At the rVV10 level, GdHBr₂ (space group No. 194) shows a net spin moment of 1.8 Bohr magnetons per atom.
At the WC level, Mn4Pd4Ge (space group I4/mmm) (on the lattice of Ag4Pd4Ge) shows a net spin moment of 1.8 Bohr magnetons per atom.
According to DFT (PBEsol), VWSe₂Te₂ (space group No. 187) has a net spin moment of 0.2 Bohr magnetons per atom.
At the hybrid DFT (HSE06) level, MgNiO₂ (space group No. 141) (biaxial ε_∥ = +1%, (001) plane) (remark: not the ground state) shows a net spin moment of 0.5 Bohr magnetons per atom.
At the DFT (r2SCAN) level, Rh₂Co₃Ni (space group No. 12) (-1% axial strain in the [001] direction) shows a net spin moment of 1.4 Bohr magnetons per atom.
At the DFT (PBEsol) level, RuNiMgGa (space group No. 216) (fixed RuNiZnGa cell) shows a net spin moment of 0.0 Bohr magnetons per atom.
At the WC level, MnRu₂Bi (space group No. 225) shows a net spin moment of 1.0 Bohr magnetons per atom.
According to LDA+SOC, Ni2PdIn (space group P4/mmm) (on the lattice of Ni2AuIn) has a net spin moment of 0.0 Bohr magnetons per atom.
At the WC level, AgMnInTe₃ (space group No. 1) shows a net spin moment of 0.0 Bohr magnetons per atom.
At the HISS level, MnGa (space group P213) (on the lattice of MnSi) shows a net spin moment of 1.7 Bohr magnetons per atom.
According to HSE06+D3(BJ), SmYO₂Br₂ (space group No. 74) has a net spin moment of 0.8 Bohr magnetons per atom.
According to hybrid DFT (HSE06), Ba₂SrMn₂O₈ (space group No. 166) (biaxial ε_∥ = -0.75%, (0001) plane) has a net spin moment of 0.3 Bohr magnetons per atom.